First-principles data

| Formula | Symmetry | Method | Result |
|---|---|---|---|
| RbCr(C$_{2}$O$_{4}$)$_{2}$·2H$_{2}$O | C2/m, No. 12 | r2SCAN+U | quadrupole coupling size (Cr) 8.88 MHz; highest NQR line (Cr) 4.44 MHz; field gradient Vzz (H) 3.00 ×10²¹ V/m²; field gradient's asymmetry (H) 0.15; quadrupole coupling size (H) 0.207 MHz; highest NQR line (H) 0.163 MHz |
| B$_{2}$Ru$_{3}$Tb | P6/mmm, No. 191 | DFT-r2SCAN | quadrupole coupling size (B) 0.159 MHz; highest NQR line (B) 0.080 MHz |